| crystal | system | method | remark | result |
|---|---|---|---|---|
| 4H-SiC(0001) with single-bilayer steps and hydrogen passivation everywhere but the reaction site | reaction NH3(g) → NH2* + H* (dissociative adsorption) at two neighbouring atoms of a step's edge (bare C and bare C), 2.62 nm² cell | RPBE//r2SCAN+rVV10 | r2SCAN+rVV10 missed its lab check on barriers; a spin crossing wasn't calculated | activation barrier relative to the adsorbed state 0.19 eV; apparent activation energy (TS relative to the separated reactants) -0.43 eV; ΔE‡_rev 1.76 eV |
| otherwise clean silicon(001)-2×1, strained by −3.0% in-plane | reaction SiH2* → SiH* + H* (decomposition of an adsorbed fragment; the group's H moves to a surface Si atom that is bonded to its site) bridging neighbouring atoms of two dimers in one row (Si and Si), 2.22 nm² cell | r2SCAN+rVV10 | this method missed its lab check on barriers; a spin crossing wasn't calculated; a state with two lone dangling bonds may have a lower, spin-polarized form | ΔE‡ 1.03 eV |
| 2×1-reconstructed clean Ge(001) | reaction Sb (adatom) + Ge (top layer) → Sb (top layer) + Ge (adatom) (an adatom's exchange into the top layer), 2.56 nm² cell | HSE06-D3(BJ)//r2SCAN+rVV10 | not checked against measurements | ΔE‡ 0.71 eV; ΔE‡_rev 0.98 eV |
| amorphous SiO$_2$ with 4.1 Si-CH$_3$ groups/nm² | reaction Mo(CO)6 → MoC6O6(CH3)* (in which the surface's Si-C bond parts, with what it took from the surface in brackets), 1.45 nm² cell | ωB97M-V//r2SCAN+rVV10 | r2SCAN+rVV10 missed its lab check on barriers; may include the release of crowding strain; one patch of a glass that a learned potential made; the slab may have a lower form | activation energy from the adsorbed state 3.90 eV; apparent barrier (transition state vs. separated reactants) 3.31 eV |
| β-Si$_3$N$_4$ (0001) surface with NH$_2$ and NH densities of 6.0 and 6.0 nm⁻², respectively | reaction N-SiH(NMe2)2* + NH3 → N-SiH(NH2)(NMe2)* + HNMe2 (co-reactant's ligand exchange; following N-H* + SiH(NMe2)3 → N-SiH(NMe2)2* + HNMe2; the grafted Si is bonded to one NH of the surface), 1.50 nm² cell | rev-vdW-DF2//r2SCAN+rVV10 | r2SCAN+rVV10 missed its lab check on barriers | activation barrier relative to the adsorbed state 1.61 eV; apparent activation energy (TS relative to the separated reactants) 1.25 eV; reverse barrier from the adsorbed products 1.42 eV |
| bare TiN(100) facet | reaction BH3 → BH2* + H* (dissociative adsorption), 1.16 nm² cell | r2SCAN+rVV10 | this method missed its lab check on barriers | activation barrier relative to the adsorbed state 1.56 eV; apparent activation energy (TS relative to the separated reactants) -0.97 eV; ΔE‡_rev 0.41 eV |
| 2×1-reconstructed clean Ge(001) | reaction AsH3(g) → AsH2* + H* (dissociative adsorption) at neighbouring atoms of two dimers in one row (bare Ge and bare Ge), 2.56 nm² cell | rev-vdW-DF2//r2SCAN+rVV10 | r2SCAN+rVV10 missed its lab check on barriers | activation barrier relative to the adsorbed state 0.45 eV; apparent activation energy (TS relative to the separated reactants) -0.17 eV; ΔE‡_rev 1.03 eV |
| amorphous HfO$_2$ with a surface OH concentration of 6.7 × 10¹⁴ cm⁻² | etch step HCl(g) → Cl (on 1 Hf) + H (on 1 O) (HCl splitting its H-Cl bond, starting over Hf and O), 1.19 nm² cell | r2SCAN+rVV10 | not checked against measurements; no saddle was found; one patch of a glass that a learned potential made; the barrier from the intact adsorbed state is unknown | activation energy from the initial state 0.00 eV |
| Si0.5Ge0.5(100)-(2×1), with one Cl on each dimer atom | reaction B2H6 → B2H5* + H*, 1.22 nm² cell | r2SCAN+rVV10 | this method missed its lab check on barriers; a lower path may exist; one random arrangement of the alloy | activation energy from the adsorbed state 2.02 eV; apparent barrier (transition state vs. separated reactants) 1.83 eV |
| bare W(110) | reaction MoF6 → MoF5* + F* at a full inhibitor layer of acetic acid (bound by AcOH → C2H3O2* + ½ H2; 7.4 per nm²), less one molecule per cell,, 1.48 nm² cell | rev-vdW-DF2//r2SCAN+rVV10 | not checked against measurements; the adsorbed precursor is ionized, so this holds only at about one per cell | activation energy from the adsorbed state 1.38 eV |